Calculated properties

Q: What does DFT-PBE give for caesium hexafluorotantalate (CsTaF6) (R-3m)?
A: The calculated min. direct gap is 6.41 eV.

Task: estimate the DFT-r2SCAN result for Li4TiS4 (I-4).
Answer: ρ 1.80 g cm⁻³ and crystal binding energy relative to isolated atoms 4.02 eV/atom

Q: What does DFT-r2SCAN give for ThCo3Cu2 (P6/mmm)?
A: The average volume per atom is 14.5 Å^3/atom.

Task: estimate the r²SCAN+U result for NaNiO2 (I-42d).
Answer: maximum altermagnetic splitting ΔE_max 0.30 eV and energy gain of the most stable altermagnetic configuration over the lowest non-altermagnetic one 72.4 meV per magnetic atom

Task: estimate the r²SCAN+rVV10 result for CsNa2Sb (P-3m1).
Answer: E_f -0.56 eV/atom

Task: estimate the r²SCAN+rVV10 result for ZrSeS (P3m1).
Answer: magnetic moment per atom 0.00 μB/atom

Task: estimate the r²SCAN+D4 result for silicon diiodide (SiI2) (P-1).
Answer: average volume per atom 40.4 Å^3/atom

Task: estimate the r²SCAN+U result for LiMo2O4 (P2/m).
Answer: largest atomic magnetic moment 1.74 μ_B and saturation magnetization 0.00 T

Task: estimate the DFT-r2SCAN result for Y3ZrRh4 (P4/mmm).
Answer: modulus of rigidity (G) 39.1 GPa and modulus of elasticity 106 GPa

Q: What does DFT-r2SCAN give for VReCl6 (P-31m)?
A: The E_f is -1.23 eV/atom.

In the lab, MnSe (cubic, Fm-3m) shows a density of 5.45 g/cm³ (298 K). In the lab, MnSe (α, Fm-3m) shows a cohesive energy of 697.9 kJ/mol (0 K, mass spectrometry).
Task: estimate the DFT-r2SCAN result for γ-manganese monoselenide.
Answer: ρ 4.44 g cm⁻³, energy above the convex hull of competing phases -201 meV per atom and crystal binding energy relative to isolated atoms 3.82 eV/atom

Q: What does DFT-r2SCAN give for CsAuAs (Cmce)?
A: The E_f is -0.60 eV/atom.

Q: What does r²SCAN+U give for CrTiF7 (Imma)?
A: The E_f is -3.31 eV/atom.

Q: What does r²SCAN+U give for AgMoF6 (P-1) (element: Li)?
A: The mean potential for lithium intercalation is 3.95 V and the gravimetric capacity when filled with Li is 83 mAh/g.

Q: What does r²SCAN+U give for Rb3Mn2Br7 (I4/mmm)?
A: The E_f is -1.65 eV/atom.

Task: estimate the r²SCAN+U+rVV10 result for TlMnCl4 (R-3).
Answer: E_f -1.23 eV/atom

Task: estimate the DFT-PBE result for ordered Rb0.5Li0.5BeCl3 (C2/c).
Answer: average volume per atom 28.0 Å^3/atom

Task: estimate the DFT-r2SCAN result for Y3Pd2 (R-3).
Answer: E_f -0.73 eV/atom

Q: What does DFT-PBEsol give for EuBi3O4Cl4 (Pmm2)?
A: The f-electron excitation energy to the unoccupied bands in the Hubbard-I approximation is 8.8 eV.

Task: estimate the DFT-r2SCAN result for TlTaS3 (P63mc).
Answer: E_f -0.90 eV/atom

When MnP2O6 (amorphous) is measured, the density is 2.92 g/cm³ (melt-quenched glass).
Q: What does r²SCAN+U give for manganese(II) metaphosphate (MnP2O6) (C2/c)?
A: The ρ is 3.24 g cm⁻³.

Task: estimate the r²SCAN, on the structure from r²SCAN+rVV10 result for Ba2NBr (R-3m).
Answer: high-frequency dielectric constant calculated with r2SCAN 4.98

Q: What does DFT-r2SCAN give for LiMoO2 (C2/c)?
A: The average volume per atom is 9.1 Å^3/atom.

Task: estimate the r²SCAN+U result for ZnCo4O5 (I-4m2).
Answer: E_f -1.32 eV/atom

Q: What does DFT-PBE give for NaBaF3 (Pm-3m)?
A: The average volume per atom is 15.6 Å^3/atom.

Task: estimate the DFT-r2SCAN result for SrAc2S4 (Cc).
Answer: ρ 6.03 g cm⁻³, energy above the convex hull of competing phases -11 meV per atom and crystal binding energy relative to isolated atoms 5.48 eV/atom

Task: estimate the DFT-PBE result for Ca2ScTaO6 (P21/c).
Answer: magnetic moment per atom 0.00 μB/atom

Q: What does DFT-r2SCAN give for Gd2RhPt (Fm-3m)?
A: The largest atomic magnetic moment is 7.07 μ_B, the saturation magnetization is 1.98 T, the Fermi-level spin polarization magnitude is 14 % and the energy advantage of parallel spin alignment over the best alternative arrangement is 3 meV per magnetic atom.

Task: estimate the DFT-PBE result for TlNi2Se3 (P-3m1).
Answer: average volume per atom 22.2 Å^3/atom

Q: What does DD-RSH-CAM with spin-orbit coupling give for Tl2CdF4 (I4/mmm)?
A: The calculated Eg^dir − Eg (DD-RSH-CAM) is 0.12 eV.

Task: estimate the r²SCAN+D4 result for C5H3O2N2Cl (P1).
Answer: calculated min. direct gap 3.05 eV

Q: What does r²SCAN+rVV10 give for K2NaGdCl6 (I4/m)?
A: The calculated band gap is 4.38 eV.